Computed values

Crystal & Symmetry & Case & Functional & Result \\
\hline
rhombohedral RuIr$_{3}$O$_{8}$ (ruthenium iridium oxide) & R-3 & - & DFT-PBEsol & density of states within about 0.4 eV of the Fermi level 0.600 states/eV per atom \\
CeCoGe3 & I4mm & Zr substituting for Ce, 1 in 5 & r²SCAN+SOC & density of states within about 0.4 eV of the Fermi level 1.414 states/eV per atom \\
orthorhombic intermetallic V$_{5}$W$_{3}$Sn & Imm2 & - & DFT-r2SCAN & density of states within about 0.4 eV of the Fermi level 0.941 states/eV per atom; energy of mixing from V8Sn and W8Sn in the I4/mmm structure -1.173 meV/atom \\
monoclinic PdNb$_{2}$Se$_{6}$ (palladium niobium selenide) & C2/m & selenium-site antimony (Sb$_\text{Se}$) (site 2 of 3), 1 of 30 replaced & HSE06+D3(BJ) & density of states within about 0.4 eV of the Fermi level 0.178 states/eV per atom \\